crystal & space group & system & functional & remark & result \\
\hline
fluorinated α-Al2O3(1-102), with 8.2 terminal F and 8.2 bridging F per nm² & - & band of the skeletal bend at Al bonded to three F and three O (mixed with the motion of the slab's own bonds; Al-F stretch of F bonded to three Al; 2 modes per cell), 1.2 nm² cell & r2SCAN+rVV10 & less sure, as it couples to atoms that were held & share of the named motion in the band 20 % \\
Sn/Ta(110), single adatom at a close-packed step & - & - & DFT (PBEsol) & the same calculation in r2SCAN+rVV10 missed its lab check on metal adatoms & adsorption energy at the step's foot, from the free atom (negative if bound) -5.324 eV \\
reaction 7/4 ZrI4(g) + 1/2 Si2Cl6(g) + 7/2 H2(g) → ZrSi(s) + 3/4 ZrCl4(g) + 7 HI(g) & - & - & RPBE//rev-vdW-DF2 & this method missed its lab check, putting depositions too far uphill & electronic reaction energy 4.91 eV; reaction free energy with each gas at 1 bar (200 °C) 3.30 eV; reaction free energy with each gas at 1 bar (300 °C) 3.01 eV; reaction free energy with each gas at 1 bar (400 °C) 2.73 eV \\
bare In0.5Ga0.5As(110) slab & - & recoil ejection of In from the surface, 50° off-normal (outward) kick at a random open azimuth to the In with 3 In-As bonds to the surface, height 0.71 Å below the highest atom, 9.646 eV, one trajectory, 1.46 nm² cell, 0 K & r2SCAN molecular dynamics & may be off, as the trajectory didn't conserve energy well & rise of the In (at 21.21 fs) 0.54 Å; rise of the In (at 40.77 fs) 1.00 Å; rise of the In (at 63.86 fs) 1.51 Å; rise of the In (at 87.7 fs) 2.01 Å; rise of the In (at 114.83 fs) 2.55 Å; rise of the In (at 139.7 fs) 3.04 Å \\
clean Mo(110) & - & ordered monolayer of the carboxylic acid C12H24O3 (R-COOH → RCOO* + ½ H2, R = 11-hydroxyundecyl), areal density 4.77 nm⁻², 1-molecule supercell & r2SCAN+rVV10 on rev-vdW-DF2 geometries & this kind of calculation missed its lab check; such changes were mostly too negative; a carboxylate has bent over, and binds through its carbon too & change in work function on coating -0.35 eV \\
Si-H bond oxidation by H2O2 in aqueous solution (Si cluster model SiH(SiH3)(OH)-H) & - & extra explicit H2O: 3, etchant: 1 mol/L, reaction type: multistep oxidation & r2SCAN-D4/SMD//B3LYP-D4 & this method missed its lab check; in ωB97M-V/SMD it lies below a neighboring minimum, so is no barrier from that side & Gibbs energy of the first transition state relative to the separated reactants (Si-O forms and H transfer, 25 °C) 53.8 kJ/mol \\
Au & Fm-3m & interstitial F at the intrinsic stacking fault on (111), relative to its lowest site in the bulk & PBEsol on rescaled r2SCAN geometries (VASP) & not checked against measurements & site energy (0.0 Å from the fault's middle, beside 6 Au) 0.002 eV \\
OH-terminated α-cristobalite SiO2(101) with 4.9 single Si-OH groups per nm² & - & band of the antisymmetric deformation of CH3 bonded to N (12 modes per cell) at the reacting site after the step Hf-O-H* + Hf(NMe2)4 → Hf-O-Hf(NMe2)3* + HNMe2 (earlier: HfCl4 binds at O-H and loses Cl as HCl, then H2O replaces the grafted group's Cl with OH, releasing HCl (three times)), cell area 1.6 nm² & rev-vdW-DF2 & such values missed their lab check in r2SCAN+rVV10; the product may have lower forms & harmonic wavenumber (intensity-weighted mean) 1438 cm-1 \\
N2* → 2 N* on Si-terminated NbSi2(10-12) with 15.6 Si atoms per nm² preadsorbed & - & surface cell area 1.53 nm² & rev-vdW-DF2 & this method missed its lab check on clean surfaces' barriers; the layer has a lower arrangement that the search missed; the barrier may be far too high, as the path may not begin at the reactant's lowest pose; the layer is metastable; it binds differently on the clean surface & energy of the transition state less that on the clean surface, both relative to the gas 0.48 eV \\
aqueous [Hf(C6H5O3)(OH)(H2O)4]²⁺ & - & pentagonal bipyramidal, singlet, ligand bound by 1 carbonyl O and 1 phenolic O; ligand, in any protonation state: maltolate & B3LYP-D4/C-PCM with 12 explicit outer waters & - & mean bond length from Hf to the ligand's phenolic O 2.158 Å; mean bond length from Hf to the ligand's carbonyl O 2.229 Å; mean bond length from Hf to hydroxide 2.012 Å; mean bond length from Hf to water 2.213 Å; number of hydrogen bonds donated to the outer waters 8; number of hydrogen bonds accepted from the outer waters 3 \\
hydroxylated (-111) facet of m-HfO2 bearing 2.3 terminal and 2.3 bridging OH groups plus 2.3 adsorbed H2O per nm² & - & O atom (bonded to H and C; accepting an H bond from O, donating 2 H bonds to O) of intact adsorbed acetylacetone (enol), coverage 0.76 × 10¹⁴ cm⁻² & HSE06 ΔSCF on r2SCAN+rVV10 geometries & not checked against measurements; at best metastable, as a reacted form is lower & core-level O 1s binding-energy shift (relative to O bonded to H and C in gaseous Hacac) 0.53 eV \\
gas-phase DEA reaction MnH(CO)4 + e⁻ → Mn(CO)4⁻ + H & - & - & CCSD(T)//ωB97X-D3(BJ) & not checked against measurements; some of this molecule's thresholds have a large triples correction & thermochemical threshold energy at 0 K 0.55 eV \\
4H-SiC & P63mc & Cl on C's site next to Ti on Si's site, 4H polytype, charge +3, on the C site with 4 Si at 1.89 Å and the Si site with 4 C at 1.88 to 1.89 Å & DFT (r2SCAN) & - & Bader charge of C (mean over 3 atoms 2.3 Å from the defect's centre) -2.45 e; Bader charge of Si (mean over 3 atoms 3.0 Å from the defect's centre) 2.70 e; Bader charge of C (mean over 5 atoms 3.4 Å from the defect's centre, the lower in value of 2 sorts there) -2.72 e; Bader charge of C (one atom 3.4 Å from the defect's centre, the higher in value of 2 sorts there) -2.58 e; Bader charge of Si (mean over 3 atoms 3.6 Å from the defect's centre) 2.70 e; Bader charge of C (mean over 3 atoms 4.4 Å from the defect's centre) -2.72 e \\
gaseous IrFCl2 & - & name: dichlorofluoroiridium & binary-encounter-Bethe (BEB) theory on G0W0 levels//ωB97X-D3(BJ) & not checked against measurements & total electron-impact ionization cross section at 70 eV 13.5 Å²; total electron-impact ionization cross section at 100 eV 13.3 Å²; total electron-impact ionization cross section at 200 eV 10.8 Å²; total electron-impact ionization cross section at 500 eV 6.50 Å²; total electron-impact ionization cross section at 1000 eV 3.97 Å² \\
bare WC(0001), ending in W & - & ordered monolayer of the thiol C10H5F17S (R-SH → RS* + ½ H2, R = 1H,1H,2H,2H-perfluorodecyl), 2.73 molecules per nm², 1 per cell & BEEF-vdW on rev-vdW-DF2 geometries & this kind of calculation missed its lab check; such changes were mostly too negative & change in work function on coating -1.26 eV \\
F-43m ZnSe host with indium incorporated at 3.12% of the zinc lattice positions (6.9×10²⁰ cm⁻³) & - & periodically repeated neutral dopants, lattice constants fixed at the undoped r2SCAN values, no SOC & LAK on r2SCAN geometries & not checked against measurements; its carriers are neither clearly free nor bound; the conduction band edge is ill-defined & shift on doping of the lowest level into which the conduction band edge splits (majority spin) -0.316 eV; spectral weight of the lowest level into which the conduction band edge splits (majority spin) 66 %; shift on doping of the second-lowest level into which the conduction band edge splits (majority spin) 0.343 eV; spectral weight of the second-lowest level into which the conduction band edge splits (majority spin) 33 % \\
monoclinic ZrO2 & P21/c & F on O's site next to Y on Zr's site, charge -1, spin 1/2, on the O site with 3 Zr at a mean 2.09 Å, about C1 symmetry, nucleus: O with 4 Zr at 2.14 to 2.30 Å, 2.14 Å from the atom with the most spin & hybrid DFT (HSE06) & - & principal ¹⁷O hyperfine value (smallest in size) 5.73 MHz; principal ¹⁷O hyperfine value (middle in size) 7.78 MHz; principal ¹⁷O hyperfine value (largest in size) -13.0 MHz; core-polarization part of the isotropic ¹⁷O hyperfine coupling 3.35 MHz \\
zinc-blende AlAs & - & H_{i}-Vac_{As} complex, charge 0, C2v symmetry, atom: the defect's H, with 2 Al as neighbours & DFT (r2SCAN) & the cell may be too small; may depend on the cell's size and k-points & bond angle Al-H-Al 165 degrees \\
bare cubic TaN(100), distorted & - & C atom (bonded to 3 H and C; one of 2 alike) of intact adsorbed AlMe2(OiPr), coverage 0.65 per nm² & RPBE ΔSCF on r2SCAN+rVV10 geometries & its lab check passed, but had no case like this; the thin slab distorts; the surface is metastable, as it has a lower form; the slab is probably too thin, so it may be 0.4 eV off; the hole is probably overscreened in this small cell & core-level C 1s binding energy (from the Fermi level, calibrated to one measured line) 285.89 eV \\
solid Mn(C13H23)2 (C13H23 has SMILES C=C(C=C([CH2-])C(C)(C)C)C(C)(C)C) & - & molecular solid crystallizing in C2/c, primitive cell containing 4 formula units & r2SCAN-D4//rev-vdW-DF2 & the same calculation in rev-vdW-DF2 missed its lab check on differences between like compounds & static sublimation energy (no vibrations) 124.8 kJ/mol; sublimation enthalpy at 298 K (estimated as the static energy minus 2RT) 119.9 kJ/mol; D4 dispersion part of the static sublimation energy 90.1 kJ/mol \\
diffusion of copper along a Σ7 (321)[-111] symmetrical tilt grain boundary in face-centered cubic iridium & - & - & DFT (PBEsol) & the same calculation in r2SCAN missed its lab check & activation energy including any defect formation (along [-111]) 2.64 eV; activation energy including any defect formation (along [1-45]) 2.71 eV; activation energy in the easiest direction minus the bulk's -1.72 eV; activation energy in the easiest direction minus the bulk's, plus the segregation energy -1.88 eV \\
the reaction N2H4* → 2 NH2* on Ru(10-15) precovered with 1.8 PhEt per nm² & - & 1.69 nm² cell, PhEt: ethylbenzene & rev-vdW-DF2 & not checked against measurements & reaction energy (each species adsorbed separately) -2.60 eV \\
In-Zn-O in the amorphous phase (In:Zn at. ratio 1:1) & - & O atom (bonded to 3 In and 1 Zn; 3.45 Å from the defect) at an O vacancy (charge +2; the missing O was bonded to 2 In and 2 Zn; nearest metals In at 2.2 Å, Zn at 2.3 Å, Zn at 2.5 Å, In at 2.7 Å and Zn at 2.9 Å) & HSE06 on r2SCAN geometries & such values missed their lab check; a learned potential made the glass; includes a lasting rearrangement of the glass & quadrupole coupling C_Q of ¹⁷O -1.06 MHz \\
Ga2O3 in the amorphous state & - & O atom (neighbours Ga at 1.83 Å (which has 4 O), Ga at 1.89 Å (5 O), Ga at 2.14 Å (5 O); 1.59 Å from the defect) at an O vacancy (charge +2; the missing O was bonded to 3 Ga; nearest metals Ga at 1.4 Å, Ga at 2.0 Å, Ga at 2.3 Å, Ga at 2.7 Å and Ga at 3.3 Å) & LAK on r2SCAN geometries & such values missed their lab check; a learned potential made the glass & quadrupole coupling C_Q of ¹⁷O 6.00 MHz; field-gradient asymmetry η 0.55 \\
solid Fe(C7H7O2)2 (C7H7O2 has SMILES COC([O-])=C1C=CC=C1) & - & molecular solid crystallizing in C2/c, primitive cell containing 4 formula units & r2SCAN-D4//rev-vdW-DF2 & the same calculation in rev-vdW-DF2 missed its lab check on differences between like compounds & static sublimation energy (no vibrations) 116.7 kJ/mol; sublimation enthalpy at 298 K (estimated as the static energy minus 2RT) 111.7 kJ/mol; D4 dispersion part of the static sublimation energy 64.1 kJ/mol \\
amorphous mixed oxide of indium, gallium and zinc in the atomic proportions 2:1:2 & - & O atom (bonded to 2 In and 1 Zn; 3.40 Å from the defect) at an O vacancy with one H 3.5 Å away (charge -1; as H on metal; the missing O was bonded to 1 In, 1 Ga and 1 Zn; the metals nearest to the vacant site are Zn at 1.7 Å, In at 1.9 Å, In at 2.4 Å, Zn at 3.3 Å and In at 3.4 Å) & LAK on r2SCAN geometries & such values missed their lab check; a learned potential made the glass; it may ionize in a larger cell; metals trap two of the electrons, and in HSE06 such forms are almost never as stable as charge +1 & quadrupole coupling C_Q of ¹⁷O 4.94 MHz \\
2H-AlN & - & Vac_{N}-Be_{Al} complex, total magnetic moment 0 μB for q = +2 and 1 μB for q = +1 & DD-r2SCAN & - & transition level above valence band (+2/+1) 2.05 eV; transition level below conduction band (+2/+1) 4.60 eV \\
α-AlF3(01-12) at its sixfold-coordinated site & - & reaction AlH2* + F* + SiH4(g) → AlH3* + SiH3F(g) at a top Al atom (originally bonded to 6 F), 1.92 nm² surface cell & rev-vdW-DF2//r2SCAN+rVV10 & not checked against measurements & reaction energy of the ligand's uptake 1.01 eV \\
extra Ag atom in methyl-doped organosilicate glass (SiCOH) at one CH3 to three Si & - & q = +1 e, Fermi level in mid-gap, arithmetic mean over the global-minimum sites of the cells & PBEsol on r2SCAN geometries & not checked against measurements; the glass is a bond-switching model & solution energy (against bulk Ag) 2.27 eV; solution energy (against a free Ag atom) -0.82 eV \\
clean Rh(111) & - & surface Rh atom (bonded to 9 Rh, and to N of the adsorbate; 0.1 Å above the adsorbate-free surface's top heavy atom; one of 3 alike) beside the adsorbed product of the step NMe2* → NMe* + CH3* (earlier: NMe2 is adsorbed alone), coverage 1.01 × 10¹⁴ cm⁻² & r2SCAN on r2SCAN+rVV10 geometries & the product may have lower forms & Bader charge of Rh (ground state) 0.14 e; Bader charge of Rh (with the core hole, counting its charge) 0.01 e; range of the initial-state Rh 3d5/2 shifts over the like atoms (highest less lowest) 0.07 eV \\
F-43m BP with [Ge_P] = 1.3×10²¹ cm⁻³ (3.12% of P sites) & - & periodically repeated neutral dopants, lattice constants fixed at the undoped r2SCAN values, no SOC & DFT (r2SCAN) & not checked against measurements & Fermi level below the valence band edge (undoped host with as many holes in jellium) 0.357 eV \\
H2* on Al/Ni-terminated NiAl(110) precovered with 7.5 I*/nm² & - & surface cell area 0.94 nm² & rev-vdW-DF2 & this method missed its lab check on clean surfaces & adsorption energy (negative if bound) -0.06 eV; change in adsorption energy from the clean surface (positive if weaker) -0.01 eV \\